DFT results

| formula | space group | functional | mean bond length between the Mg site and its 4 nearest neighbours [Å] |
|---|---|---|---|
| Mg6S5Te | Cm | r2SCAN meta-GGA | 2.513 |
| Cd4Mg2Se3STe2 | C2 | HSE06 hybrid DFT | 2.659 |